- OsCrB8 (P21212): PBE formation energy from the elements -0.12 eV/atom
- Ni4LaB4 (P42/n): r2SCAN dissimilarity of the filled nickel d states to those of copper 0.42 eV
- LiGaSnF6 (Pc): PBEsol magnetic moment per atom 0.00 μ_B/atom
- BaLi2Te2 (P-3m1): r2SCAN V/N 31.6 Å³ per atom